DFT results

Within r2SCAN+rVV10, TiO2 in the rutile structure with La on 1 of the Ti sites and Cl on 1 of the O sites in 16 formula units (energetically most favorable arrangement found, stress-free monoclinic cell (Cm)) (remark: not checked against measurements; the rutile cell can't hold a distortion that may lower it; its symmetry isn't settled) is found to have an O contribution to the valence band maximum of 0.93, a Cl contribution to the valence band maximum of 0.05, a normalized projection of the CBM onto Ti atoms of 0.94 and a normalized projection of the CBM onto O atoms of 0.06.
Within r2SCAN+rVV10, perovskite BaTiO3 with 2 In for Ti and 1 O vacancy in 8 formula units (lowest arrangement found, stress-free, space group P1) (remark: not checked against measurements) is found to have an O contribution to the valence band maximum of 0.99, a normalized projection of the CBM onto Ti atoms of 0.70, a normalized projection of the CBM onto O atoms of 0.22 and a normalized projection of the CBM onto Ba atoms of 0.05.